Compound; System; Theory; Remark; Mixing enthalpy ΔH_mix with respect to Sb3GaSe4Te2 and Sb3GaS4Te2 in the same 2D structure [meV per atom]
Sb3GaSe2S2Te2; sheet; DFT (PBEsol); doubtful: the cell and its end members may not have kept one structure; 12.11